Calculated properties

formula, symmetry, case, observed, method, result
AlB2-type YB₂, -, -, -, PET-OMat-S (machine-learned potential), incompressibility 150 GPa
LiNbO3, C2/m, -, LiNbO3 (R3c): band gap 4.19 eV (ultraviolet reflectivity), LAK, calculated band-gap energy 4.15 eV
rock-salt TiN, Fm-3m, "+3% [001] uniaxial strain, lateral dimensions fixed", -, r²SCAN, electronic density of states near the Fermi level (within about 0.2 eV) 0.404 states/eV per atom; ⟨vF⟩ 7.380 10⁵ m/s
HfMo2N3, P-3m1, -, -, LDA, heat of formation -1.35 eV per atom